Simulation summary

formula & space group & theory & remark & energy of mixing from CaF2 and CaCl2 in the Pnma structure [meV/atom] \\
\hline
Ca4Cl5F3 & Pm & LDA & doubtful: it includes the strain energy of another functional's geometry & 39.28 \\